Simulation summary

| Crystal | System | Theory | Remark | Reaction energy (electronic) [eV] | ΔrG at 200 °C, pi = 1 bar for every gas [eV] | ΔrG at 300 °C, pi = 1 bar for every gas [eV] | ΔrG at 400 °C, pi = 1 bar for every gas [eV] |
|---|---|---|---|---|---|---|---|
| the reaction Ru(hfac)2(CO)2(g) + Si2H6(g) → Ru(s) + 2 SiH3OC(CF3)(CHC(CF3)(O))(g) + 2 CO(g) | hfac: hexafluoroacetylacetonate | RPBE//rev-vdW-DF2 | this method missed its lab check, putting depositions too far uphill | 1.22 | -0.63 | -1.00 | -1.36 |
| reaction 1/2 ZrSi2(s) + SiH2I2(g) → 2 Si(s) + 1/2 ZrI4(g) + H2(g) | - | r²SCAN+rVV10//rev-vdW-DF2 | this method missed its lab check, putting depositions too far uphill | -0.48 | -0.68 | -0.72 | -0.76 |
| the reaction 11/4 Hf(N(CH3)2)4(g) + 1/2 Si2Cl6(g) → Hf2Si(s) + 3/4 HfCl4(g) + 11 CH3NCH2(g) + 11/2 H2(g) | - | optB88-vdW//rev-vdW-DF2 | this method missed its lab check, putting depositions too far uphill | 14.64 | 3.38 | 1.42 | -0.54 |
| reaction Hf(N(CH3)2)3Cp(g) + 2 SiH3Cl(g) → HfSi(s) + SiCl2(g) + 4 C2H4(g) + 3 HCN(g) + 5 H2(g) | - | RPBE//rev-vdW-DF2 | this method missed its lab check, putting depositions too far uphill | 7.62 | -0.25 | -1.67 | -3.09 |